Within DFT-r2SCAN, monoclinic KHoW<sub>2</sub>O<sub>8</sub> in No. 15 is found to have a mean on-site interatomic force constant (IFC) for K of 40 N/m, a mean on-site interatomic force constant (IFC) for Ho of 220 N/m, a mean on-site interatomic force constant (IFC) for W of 825 N/m and a mean on-site interatomic force constant (IFC) for O of 262 N/m. Within DFT-r2SCAN, YAlGeO5 in Pbam is found to have a mean on-site interatomic force constant (IFC) for Y of 234 N/m, a mean on-site interatomic force constant (IFC) for Al of 339 N/m, a mean on-site interatomic force constant (IFC) for Ge of 505 N/m and a mean on-site interatomic force constant (IFC) for O of 263 N/m.